With harmonic transition-state theory on r²SCAN+rVV10//rev-vdW-DF2, we obtain for the reaction N2H4* → 2 NH2* on Ru(0001) precovered with 2.9 tmm per nm² (1.02 nm² cell, tmm: trimethylenemethane) (remark: the same calculation in rev-vdW-DF2 missed its lab check on clean surfaces' barriers; any barrier to entering the layer is left out) a decadic logarithm of the reactive sticking coefficient at 300 °C in the absence of blocking by the layer of -0.9.
Calculations on ferroelectric Pca21-phase ZrO2 with uncompensated V_O (1.56% of O sites) (Zr32O63 supercell in its lowest-energy orientation, clamped to the -2% biaxially strained (111) plane of the polar phase) with PBEsol (remark: not checked against measurements) yield an energy relative to the polar orthorhombic Pca2_1 film of -0.3 meV per formula unit.
With PBEsol, we obtain for diffusion of the pair of substitutional Ti and a vacancy on Si sites along the Σ11 (113)[1-10] symmetric tilt grain boundary in fluorite CoSi2 (remark: not checked against measurements) an energy of the defect at the boundary minus that of the same defect in bulk CoSi2 of -2.89 eV.
With HSE06, we obtain for Sc at the Al position in monoclinic Al7BN8 in Cm (chemically ordered alloy, 4b site, 4 N neighbors, mean bond length 1.90 Å) (remark: the carriers may be the host's own; a charge may not be stable; a further charge may be stable) a lowest stable charge state of -2 e.
Calculations on C on P's site next to P on In's site in zinc-blende InP in F-43m (charge +1, C3v symmetry) with r²SCAN (remark: further local modes may be missing) yield a bond length r(C–P) at the defect centre (64-site cell, one-point Brillouin-zone sampling) of 1.790 Å and a net spin magnetic moment of 0 Bohr magnetons.
Calculations on the reaction Pt(CH2)(CH3)2(Cp)* → Pt(CH3)2(Cp)* + CH2* on Pt(111) with harmonic transition-state theory on rev-vdW-DF2 (remark: this method missed its lab check on barriers; an adsorbate's ring lies on the surface, and has nearly left its metal) yield a log10 of the forward rate coefficient in s⁻¹ at 200 °C of 10.7, a log10 of the forward rate coefficient in s⁻¹ at 300 °C of 11.1, a log10 of the forward rate coefficient in s⁻¹ at 400 °C of 11.4 and a common logarithm of the rate constant of the back reaction in s⁻¹ per site, at 300 °C and unit coverages of 6.5.
With HSE06 on r²SCAN geometries, we obtain for a Ga atom (bonded to 5 O; 3.64 Å from the defect) at interstitial H (charge -1; as H on metal; nearest metals Ga at 1.6 Å, In at 2.5 Å, Ga at 2.7 Å, Ga at 2.8 Å and In at 3.5 Å) in indium gallium oxide (amorphous, 1 In per 2 Ga) (remark: such values missed their lab check; a learned potential made the glass; usually not the lowest form at this charge; includes a lasting rearrangement of the glass) a ⁷¹Ga quadrupolar coupling constant C_Q of -25.6 MHz.
Calculations on an isolated Pd adatom on clean β-Si3N4(0001) with r²SCAN+rVV10 (remark: the surface is metastable, as it has a lower form) yield a shortest distance to an N atom at the transition state of the lowest-barrier hop of 2.03 Å, a h_TS of the easiest hop (zero at the clean surface's outermost atom) of 0.95 Å, a Bader charge at the transition state for the most favourable hop of 0.15 e and an absolute value of the Hirshfeld-projected spin moment on the adatom, easiest-hop TS of 0.00 Bohr magnetons.
Calculations on one CO2 molecule in amorphous GeSe2 network (lowest-energy site in one cell, centered 2.96 Å from the nearest atom of the pristine glass, shortest contact O–Se 3.05 Å) with PBE0-D3(BJ) on r²SCAN+rVV10 geometries (remark: not checked against measurements; a learned potential made the glass) yield a gas insertion energy E_ins (w.r.t. the free gas, negative for binding) of -0.28 eV.
With HSE06 ΔSCF on r²SCAN+rVV10 geometries, we obtain for an F atom (bonded to B, and to Hf of the surface) of intact adsorbed BF3 on aminated m-HfO2(001) with 3.8 bridging NH2/nm² and 3.8 bridging OH/nm² (adsorbed at an areal density of 0.95/nm²) (remark: not checked against measurements; the surface is metastable, as it has a lower form) a F 1s core-level shift (CLS) from the line of F bound to B in gas-phase BF3 of -4.42 eV.
With transition-state theory on rev-vdW-DF2//r²SCAN+rVV10, we obtain for the etch step (*Ge)2Ge(OH)2 + HF(g) → (*Ge)GeF(OH)2 + *GeH (HF breaking the Ge-Ge back bond; once the site has reacted with 1 H2O) on H-terminated Ge(100)-(2×1) (one H per dimer atom) (A_cell = 1.28 nm²) (remark: r2SCAN+rVV10 missed its lab check on barriers) a base-10 logarithm of the reaction rate in s⁻¹ per unoccupied site, starting from the gaseous reactant at 1 Torr and 25 °C of -17.2, a base-10 logarithm of the reaction rate in s⁻¹ per unoccupied site, starting from the gaseous reactant at 1 Torr and 250 °C of -8.6, a base-10 logarithm of the reaction rate in s⁻¹ per unoccupied site, starting from the gaseous reactant at 1 Torr and 600 °C of -3.9, a base-10 logarithm of the first-order rate constant in s⁻¹ for reaction of the adsorbed reactant at 25 °C of -15.2, a base-10 logarithm of the first-order rate constant in s⁻¹ for reaction of the adsorbed reactant at 250 °C of -3.0 and a base-10 logarithm of the first-order rate constant in s⁻¹ for reaction of the adsorbed reactant at 600 °C of 3.6.
With harmonic transition-state theory on RPBE//rev-vdW-DF2, we obtain for Si3H8* → SiH3SiH2* + SiH3* on silicon-terminated tetragonal MoSi2(112) with 4.0 preadsorbed N(CH3)2/nm² (slab cell with a surface area of 1.24 nm²) (remark: only an estimate, as no saddle converged; the reactant is unbound in this method, so this means little) a log10 of the forward rate coefficient in s⁻¹ at 200 °C of -14.7, a log10 of the forward rate coefficient in s⁻¹ at 300 °C of -10.1 and a log10 of the forward rate coefficient in s⁻¹ at 400 °C of -7.0.